r2SCAN+U predicts that the BaMgNiF6 (10-10) surface in P-31c (Ni (out of MgNi) termination above a half layer of F, a half layer of F, Mg (out of MgNi) and Ba2F4, from the bulk band edges) has an ionization energy of 7.16 eV.
r2SCAN meta-GGA predicts that the ZnGa2GeN4 (110) surface in I-42m (N termination above 2 Ga, from the bulk band edges) has an ionization energy of 6.16 eV.